A copper-for-silicon substitution (site 2 of 2) in kyanite (Al2SiO5) (substitution level 1/8) was studied in DFT (PBEsol) (remark: doubtful: the cell isn't fully relaxed), where its net spin moment of the cell equals 3 μB and its largest spin moment on one atom equals 1.009 μB.
Within DFT (PBEsol), a cobalt-for-niobium substitution in Nb2O5 in C2/m, monoclinic (25% Co doping) is found to have a net spin moment of the cell of 2 μB and a largest spin moment on one atom of 1.077 μB.
Rh substituting for Hf in HfO2 in P42/nmc (1 in 8) was studied in r2SCAN meta-GGA, where its net spin moment of the cell equals 1 μB and its largest spin moment on one atom equals 0.697 μB.
Within r2SCAN+rVV10, a lead-for-barium substitution in OsBaF6 in R-3m, rhombohedral (substitution level 1/4) is found to have a net spin moment of the cell of 8 μB and a largest spin moment on one atom of 1.208 μB.
Neutral interstitial copper in Sc2Ba2O5 in Ima2, orthorhombic (36-atom supercell) was studied in r2SCAN+D3(BJ), where its net spin moment of the cell equals 1 μB and its largest spin moment on one atom equals 0.082 μB.
Cl substituting for S (site 2 of 3) in Hf3Sn2S3Se7 in P3m1 (1 in 9) was studied in DFT (PBEsol) (remark: doubtful), where its net spin moment of the cell equals 0.000 μB and its largest spin moment on one atom equals 0.000 μB.
Within DFT-LDA, an arsenic-for-sulfur substitution (site 2 of 3) in Sn3Ba2S8 in C2/m, monoclinic (substitution level 1/16) is found to have a net spin moment of the cell of 0.996 μB and a largest spin moment on one atom of 0.339 μB.
A neutral rubidium vacancy in FeRbSe2 in C2/c, monoclinic (32-atom supercell) was studied in HSE06 hybrid DFT (remark: doubtful), where its net spin moment of the cell equals 0.494 μB and its largest spin moment on one atom equals 3.632 μB.
Within DFT (PBEsol), neutral gadolinium on the strontium site in double perovskite RuGdSr2O6 (40-atom supercell) (remark: not the ground state) is found to have a net spin moment of the cell of 46 μB and a largest spin moment on one atom of 6.896 μB.
Within DFT (PBEsol), neutral interstitial nitrogen in Ni2PtCo in I-4m2, tetragonal (32-atom supercell) (remark: doubtful) is found to have a net spin moment of the cell of 24.41 μB.
Within DFT (PBEsol), a neutral cadmium vacancy in Cd2Rb2OSe2 in C2/m, monoclinic (28-atom supercell) (remark: doubtful: the moment doesn't fit the electron count, so bands are partly filled on this k-mesh) is found to have a net spin moment of the cell of 1.196 μB and a largest spin moment on one atom of 0.318 μB.
Within DFT (PBEsol), a bismuth-for-tin substitution in Ti3SnO7 in P2_1/m, monoclinic (substitution level 1/4) (remark: doubtful) is found to have a net spin moment of the cell of 0.258 μB and a largest spin moment on one atom of 0.035 μB.